Calculated properties

Ir3Ni5Si8 in Cm, no. 8, Ru dopant on an Ir site (6-fold site), 1 in 6; r2SCAN+SOC (remark: doubtful: it includes the strain energy of another functional's geometry); substitution energy 0.30 eV
CdGa2SnAs4 in I-42m, no. 121, Pb dopant on a Sn site, 1 in 5; HSE (remark: doubtful: it includes the strain energy of another functional's geometry); substitution energy 0.68 eV
Ti3Ta2Al2C3 in R3m, Sn substituting for Al (next to 6 Al, 3 Ta and 3 Ti), 1 in 8; r²SCAN; substitution energy 0.23 eV
skippenite (Bi2Se2Te), Ag dopant on a Bi site, 1 in 14; rVV10 (remark: doubtful); substitution energy 1.53 eV
Pb4Sn3S5Se2 in Cm, no. 8, In dopant on a Sn site (site 1 of 3), 1 in 9; PET-OMat-S (machine-learned potential); substitution energy 0.13 eV
SiN2 in Pa-3, no. 205, Cu dopant on a Si site, 1 in 8; LDA (remark: doubtful: it includes the strain energy of another functional's geometry); substitution energy 5.63 eV
θ-Al2O3, Rh dopant on an Al site (6-fold site), 1 in 24; r2SCAN+rVV10; substitution energy 6.44 eV
Mg3Ga2Si3N8 in P-4, Al substituting for Ga (site 1 of 2), 1 in 4; N12 (remark: doubtful: it includes the strain energy of another functional's geometry); substitution energy -1.63 eV
IrCo2Cu2Al5 in C2/m, Si substituting for Al (next to 3 Al, 3 Co, 3 Cu and 2 Ir), 1 in 15; rVV10 (remark: doubtful: it includes the strain energy of another functional's geometry); substitution energy 0.20 eV
Mo4Cr3 in I4/mmm, no. 139, Sb dopant on a Cr site (8-fold site), 1 in 15; GGA-PBEsol (remark: doubtful); substitution energy 1.11 eV
MgZn3Se3Te in R3m, no. 160, Cu dopant on a Zn site (site 3 of 3), 1 in 12; r²SCAN; substitution energy 1.20 eV
Fe3O4 in Amm2, Ga substituting for Fe (site 1 of 2), 1 in 18; HSE (remark: doubtful: the cell isn't fully relaxed); substitution energy -0.99 eV
Sr2Rh3Sn in R-3m, Ca substituting for Sr, 1 in 8; rev-vdW-DF2 (remark: doubtful: it includes the strain energy of another functional's geometry); substitution energy -0.34 eV
hexagonal perovskite Ba5Ta4O15, S dopant on an O site (site 1 of 3), 1 in 15; GGA-PBEsol; substitution energy 3.71 eV
Hf3AlN in Cmcm, Bi substituting for Hf (15-fold site), 1 in 18; GGA-PBEsol; substitution energy 3.11 eV
YB6 in Pm-3m, Ba substituting for Y, 1 in 4; rev-vdW-DF2 (remark: doubtful: it includes the strain energy of another functional's geometry); substitution energy 0.02 eV